Calculated properties

compound & symmetry & theory & remark & result \\
\hline
AgPd & C2/m, no. 12 & r2SCAN meta-GGA & - & C11 226 GPa; C12 89.0 GPa; C13 104 GPa; C22 212 GPa; C23 116 GPa; C33 201 GPa \\
PuY2Na3Se6 & C2/m, no. 12 & r2SCAN+rVV10 & - & effective mass of electrons 16.00 m_e \\
ScPr2Cs3Se6 & C2/m, no. 12 & HSE06 hybrid DFT & 4f levels left out & calculated VBM–CBM gap 2.44 eV \\
CrPTeS3 & C2/m & r2SCAN+rVV10 & - & Vzz(Te) 59.7 ×10²¹ V/m²; EFG asymmetry parameter η at the Te site 0.19 \\
NpBr2Cl2 & Cmmm, no. 65 & HSE06 hybrid DFT & - & calculated direct band gap 2.74 eV \\
Zr3Ru5B2 & P4/mbm & r2SCAN meta-GGA & - & optical reflectivity R at 450 nm 56 %; optical reflectivity R at 550 nm 53 %; optical reflectivity R at 633 nm 50 %; optical reflectivity R at 650 nm 49 % \\
Ni2MgTl3F9 & P-3m1, no. 164 & r2SCAN+U & - & modulus of the nickel nuclear quadrupole coupling e²Qq/h 0.027 MHz; highest NQR transition frequency for Ni 0.014 MHz \\
TlCs2I5 & I4mm, no. 107 & r2SCAN+rVV10 & - & energy separation between the two highest valence bands 0.28 eV \\